Simulation summary

We ran harmonic transition-state theory on RPBE//rev-vdW-DF2 on the elementary step RuCl₂* + H* → RuCl* + HCl* on Ru(0001) (remark: only an estimate, as no saddle converged) and found that its log10 of the forward rate constant in s⁻¹ (200 °C, per site at unit coverages) is 0.9, its log10 of the forward rate constant in s⁻¹ (300 °C, per site at unit coverages) is 3.5, its log10 of the forward rate constant in s⁻¹ (400 °C, per site at unit coverages) is 5.3 and its log10 of the backward rate constant in s⁻¹ (300 °C, per site at unit coverages) is 13.1.

We ran harmonic transition-state theory on r²SCAN+rVV10//rev-vdW-DF2 on cyclo[C(CH₂CH₃)(O)CHCHCHCH]_ad → CH₃CH₂C(O)CHCHCHCH_ad on the (110) surface of Mo (remark: the same calculation in rev-vdW-DF2 missed its lab check on barriers) and found that its log10 of the forward rate constant in s⁻¹ (200 °C) is 7.4, its log10 of the forward rate constant in s⁻¹ (300 °C) is 8.4, its log10 of the forward rate constant in s⁻¹ (400 °C) is 9.1 and its log10 of the backward rate constant in s⁻¹ (300 °C) is 2.5.

We ran harmonic transition-state theory on RPBE//rev-vdW-DF2 on the bimolecular surface reaction of RhCl(CO)₂ and BH₂ adsorbates to Rh(CO)₂ and BH₂Cl adsorbates on the (111) face of rhodium and found that its log10 of the forward rate constant in s⁻¹ (200 °C, per site at unit coverages) is 5.2, its log10 of the forward rate constant in s⁻¹ (300 °C, per site at unit coverages) is 6.5, its log10 of the forward rate constant in s⁻¹ (400 °C, per site at unit coverages) is 7.3 and its log10 of the backward rate constant in s⁻¹ (300 °C, per site at unit coverages) is 8.5.